Computed values

According to r2SCAN, Cs2AgCoCl6 (Fm-3m) has a density of 4.12 g/cm^3, a cohesive energy of 3.11 eV/atom and a Fermi-level density of states of 0.221 per eV per atom.